Simulation summary

[rev-vdW-DF2] W5N6 (P63/mcm, hexagonal), on the lattice of Nb5N6: near-Fermi-level density of states (DOS, window half-width ≈ 0.4 eV) = 0.462 states/eV per atom
[PBE0] InScSe3 (P63/mmc, hexagonal): theoretical E_gap = 1.4 eV
[DFT-r2SCAN] BaSb2 (P21/m, monoclinic), +1.5% biaxial strain in the (001) plane: largest Sb–ligand distance in the first coordination shell = 2.940 angstrom, (001) out-of-plane strain = -1.733 %
[DFT-PBE] MnVP2 (P-3m1, trigonal): E_form = -0.7 eV/atom
[DFT-PBEsol] Li8IrO6 (R-3, rhombohedral), at 2.5 GPa: V/N = 8 Å^3/atom
[DFT-PBEsol] PbHfO3 (Pm-3m, cubic), on the lattice of PbRuO3 (remark: doubtful): lowest q = 0 optical phonon frequency ν_opt (minus sign if imaginary) = -155.9 cm⁻¹
[HSE03] MnSe2 (Pa-3, cubic) (remark: doubtful: the k-mesh, or the interpolation on it, may be too coarse): magnetic moment = 0.3 μB/atom; vs experimental value: MnSe2 (P-3m1): saturation moment per atom 1.3 μB (monolayer, film, approximate, MBE-grown on GaSe-seeded GaAs)
[PBE+D3(BJ)] CsRbPb2I6 (P4/mmm, tetragonal): electron band mass = 0.16 m_e
[DFT-r2SCAN] KNiCrF6 (Imma): maximum local spin moment = 2.860 μ_B
[GFN1-xTB (tight binding)] In8P3As5 (P2, monoclinic) (remark: without LO-TO splitting): highest-frequency Γ mode without LO–TO splitting = 336 cm⁻¹
[DFT-PBEsol] Si5C (I-4m2), -2% uniaxial strain along [001]: V/N = 16 Å^3/atom
[RPBE] KPtIn (F-43m, cubic): near-Fermi-level density of states (DOS, window half-width ≈ 0.2 eV) = 0.465 states/eV per atom, average electron speed at the Fermi level = 4.492 10⁵ m/s